DFT results

Within r²SCAN+rVV10, a 6-atom Ag cluster on Ru(0001), with a full layer of H in fcc hollows (lowest-energy non-flat-lying structure) is found to have a shortest Ag-Ag internuclear distance in the cluster of 2.69 Å, a shortest bond length to surface H of 2.04 Å, a sum of the Bader charges of the cluster atoms of 0.72 e, a m_s of the cluster (Hirshfeld, net) of 0.0 μ_B and a cluster–support adhesion energy, E_adh (gas-phase cluster fixed in the adsorbed geometry as reference, positive for binding) of 6.12 eV. the gas-phase reaction YCl3 + H2O → YCl2(OH) + HCl was studied in PBE0-D3(BJ) (remark: not checked against measurements), where its reaction enthalpy ΔH_r at T = 298 K equals 40.5 kJ mol⁻¹ and its reaction entropy ΔS_r (298 K, 1 bar) equals 8 J/(mol K). Within HSE06 on r²SCAN+rVV10 geometries, polar orthorhombic (Pca21) HfO2 with Gd on 6.25% of the cation sites and compensating vacancies on 1.56% of the O sites (stress-free, one quasi-random Hf30Gd2O63 cell, uniform polarization reversal through the tetragonal structure) (remark: the tetragonal structure is distorted; 4f levels left out) is found to have a computed E_gap (at the transition state) of 5.41 eV. The reaction O-H* + PCl3 → O-PCl2* + HCl on a-HfO₂ with an OH site density of 6.7 sites/nm² (lateral cell area: 1.19 nm²) was studied in r²SCAN+rVV10 (remark: not checked against measurements; one patch of a glass that a learned potential made; other bonds change too), where its net reaction energy with reactants and products at infinite separation equals -0.39 eV.